According to PBEsol, Cd2 La1 Na1 P4 Zn2 (Pm) has an average bond length from Cd to its 4 closest atoms of 2.559 Å and an average bond length from Zn to its 4 closest atoms of 2.563 Å.
According to PBEsol, Mg5CdSeTe5 (Cm) has an average bond length from Cd to its 4 closest atoms of 2.771 Å and an average bond length from Mg to its 4 closest atoms of 2.758 Å.
At the r²SCAN level, Cd1 Hg1 Pb1 Se1 Te2 (Cm) shows an average bond length from Cd to its 4 closest atoms of 2.820 Å and an average bond length from Hg to its 4 closest atoms of 2.917 Å.
According to r²SCAN, MgCd2O3 (Cm) has an average bond length from Cd to its 4 closest atoms of 2.195 Å.